Simulation summary

According to r2SCAN, a Zn atom (bonded to 4 O; 3.88 Å from the defect) at interstitial H (charge +1; as a hydroxyl; nearest metals Ga at 2.4 Å, Ga at 2.6 Å, Zn at 2.7 Å, Zn at 2.9 Å and In at 3.2 Å) in amorphous InGaZnO4 of low density (4.75 g/cm³) (remark: not checked against measurements; a learned potential made the glass; without the cell's charged background, about 0.2 eV higher per unit of positive charge; with the core hole its sign may differ) has an initial-state Zn 1s core-level binding energy shift relative to the Zn average in the defect-free film of -0.41 eV and a defect-induced initial-state shift in the Zn 1s binding energy of the same atom of 0.10 eV.